Calculated properties

## amorphous In-Ga oxide (In:Ga = 3:1), O atom (neighbours In at 2.05 Å (which has 4 O), In at 2.11 Å (6 O), In at 2.13 Å (4 O); 2.97 Å from the defect) at an O vacancy with one H 3.7 Å away (charge -1; as H on metal; the missing O was bonded to 2 In and 1 Ga; the metals nearest to the vacant site are In at 2.0 Å, In at 2.0 Å, In at 3.4 Å, In at 3.4 Å and In at 3.5 Å)
HSE06 ΔSCF on r2SCAN geometries results
remark: not checked against measurements; a learned potential made the glass; metals trap two of the electrons, and in HSE06 such forms are almost never as stable as charge +1; without the cell's charged background, about 0.2 eV higher per unit of positive charge
core-level O 1s binding-energy shift (relative to its element's mean in the defect-free film): -0.72 eV

## hexagonal La2O3 in P-3m1, Hf on La's site next to a vacancy of O, charge +3, on the O site with 4 La at 2.37 to 2.45 Å, atom: O with 1 Hf at 2.15 Å and 4 La at 2.64 to 2.83 Å, 2.2 Å from the defect
r2SCAN ΔSCF results
remark: such values missed their lab check
core-level O 1s binding-energy shift (relative to the same site in the perfect crystal): 0.69 eV
core-level O 1s binding-energy shift (relative to the mean over O's sites in the perfect crystal): 0.43 eV
initial-state part of the O 1s shift (relative to the same site in the perfect crystal): 0.54 eV
final-state (screening) part of the O 1s shift (relative to the same site in the perfect crystal): 0.15 eV

## HfSiO4 on Si(001), O atom (bonded to 2 Si at 1.61 to 1.68 Å with an angle of 135°; 1.6 Å from the defect's centre; 0.1 Å into the Si from the interface) at a Si dangling bond (backed by two Si and one O) (charge +1; 1.0 Å into the Si from the interface) in a stack
HSE06 ΔSCF results
remark: atoms' shifts narrowly missed their lab check; one small model of the interface; includes this model's interface dipole
core-level O 1s binding-energy shift (relative to the mean line inside the amorphous HfSiO4 without the defect): 0.43 eV

## a-InGaZnO (In:Ga:Zn = 1:4:1), O atom (neighbours Ga at 1.84 Å (which has 4 O), Ga at 1.97 Å (3 O), In at 2.14 Å (6 O); 2.52 Å from the defect) at an O vacancy with one H 2.6 Å away (charge -1; as H on metal; the missing O was bonded to 1 In and 2 Ga; the metals nearest to the vacant site are Ga at 1.4 Å, In at 1.9 Å, Ga at 2.1 Å, Zn at 3.1 Å and Ga at 3.4 Å)
HSE06 ΔSCF on r2SCAN geometries results
remark: not checked against measurements; a learned potential made the glass; metals trap two of the electrons, and in HSE06 such forms are almost never as stable as charge +1; without the cell's charged background, about 0.2 eV higher per unit of positive charge
core-level O 1s binding-energy shift (relative to its element's mean in the defect-free film): -0.26 eV

## a-InGaZnO (In:Ga:Zn = 3:2:1), O atom (neighbours In at 2.09 Å (which has 5 O), In at 2.10 Å (5 O), In at 2.14 Å (6 O); 2.57 Å from the defect) at interstitial H (charge -1; as H on metal; nearest metals In at 1.8 Å, In at 2.2 Å, Ga at 3.0 Å, Zn at 3.6 Å and In at 3.7 Å)
r2SCAN ΔSCF results
remark: not checked against measurements; a learned potential made the glass; usually not the lowest form at this charge; includes a lasting rearrangement of the glass; without the cell's charged background, about 0.2 eV higher per unit of positive charge
core-level O 1s binding-energy shift (relative to its element's mean in the defect-free film): -0.77 eV

## monoclinic HfO2(001) on amorphous SiO2, O atom (bonded to 2 Si at 1.75 Å and 1 Hf at 2.19 Å; 4.4 Å from the defect's centre; 0.3 Å into the amorphous SiO2 from the interface) at an O vacancy (charge +2; 1.9 Å into the amorphous SiO2 from the interface) in a stack
HSE06 ΔSCF results
remark: atoms' shifts narrowly missed their lab check; one small model of the interface; includes a wider rearrangement of the stack
core-level O 1s binding-energy shift (relative to the same atom without the defect): 2.16 eV

## bare Cu(111) slab, O atom (bonded to C and Sn, and to 2 Cu of the surface) of intact adsorbed Sn(OMe)4, coverage 1.14 per nm²
RPBE ΔSCF on r2SCAN+rVV10 geometries results
remark: not checked against measurements; partly dissociated, with a bond stretched by over 18%
core-level O 1s binding-energy shift (relative to O bonded to C and Sn in gaseous Sn(OMe)4, after adding the adsorbate-free surface's work function): -2.03 eV

## a-ZrO2/a-Al2O3 stack, O atom (bonded to 4 Zr at 2.13 to 2.27 Å; 2.3 Å from the defect's centre; 4.2 Å into the amorphous ZrO2 from the interface) at an O vacancy (charge 0; 5.5 Å into the amorphous ZrO2 from the interface) in a stack
HSE06 ΔSCF results
remark: atoms' shifts narrowly missed their lab check; one small model of the interface
core-level O 1s binding-energy shift (relative to the same atom without the defect): -0.06 eV

## silylated SiO2 (α-cristobalite, (101) face) with 2.4 –OSi(CH₃)₃ and 2.4 residual OH per nm², O atom (in a molecule with no bond to the surface; bonded to H and C; accepting an H bond from O, donating an H bond to O) of intact adsorbed BuOH, coverage 0.61 per nm²
HSE06 ΔSCF on r2SCAN+rVV10 geometries results
remark: not checked against measurements; one of several forms of this termination
core-level O 1s binding-energy shift (relative to O bonded to H and C in gaseous BuOH): -1.19 eV

## nitrided SiO2 on the 4H-SiC{0001} faces, O atom (bonded to 2 Si at 1.63 Å with an angle of 122°; 4.3 Å from the defect's centre; 3.1 Å into the amorphous SiO2 from the interface at the Si face (0001) of 4H-SiC) at an O vacancy (charge 0; 5.4 Å into the amorphous SiO2 from the interface at the C face (000-1) of 4H-SiC) in a stack
HSE06 ΔSCF results
remark: atoms' shifts narrowly missed their lab check; one small model of the interface
core-level O 1s binding-energy shift (relative to the mean line inside the amorphous SiO2 without the defect): -0.84 eV

## bare W(110) slab, O atom (bonded to C, and to 2 W of the surface; one of 2 alike) of intact adsorbed CoCp(CO)2, coverage 0.88 per nm²
RPBE ΔSCF on r2SCAN+rVV10 geometries results
remark: not checked against measurements; at best metastable, as a reacted form is lower
core-level O 1s binding-energy shift (relative to O bonded to C in gaseous CoCp(CO)2, after adding the adsorbate-free surface's work function): -2.85 eV

## a-InGaZnO (In:Ga:Zn = 5:1:6), O atom (of a hydroxyl; neighbours In at 2.26 Å (which has 6 O), In at 2.37 Å (6 O), In at 2.39 Å (5 O); H at 0.973 Å; 0.97 Å from the defect) at interstitial H (charge -1; as a hydroxyl; nearest metals Zn at 2.6 Å, In at 2.7 Å, Ga at 2.8 Å, In at 2.9 Å and In at 2.9 Å)
HSE06 ΔSCF on r2SCAN geometries results
remark: a learned potential made the glass; it may ionize in a larger cell; metals trap two of the electrons, and in HSE06 such forms are almost never as stable as charge +1; without the cell's charged background, about 0.2 eV higher per unit of positive charge
core-level O 1s binding-energy shift (relative to its element's mean in the defect-free film): 0.80 eV